DFT results

crystal; space group; case; theory; workfunction [eV]
BaIrGa₂(10-10) surface; No. 194; 7.4 Å slab; r²SCAN+D3(BJ)-ATM+SOC; 3.41
Ag₃Te(100) surface; No. 139; 10.7 Å slab; PBEsol; 4.45
Zr₄SnC₂Se(11-20) surface; No. 187; 8.5 Å slab; PBEsol; 3.49
Sc3RuCo2Sn3; P-62m; (10-10) surface, 19.2 Å film; BEEF-vdW; 4.20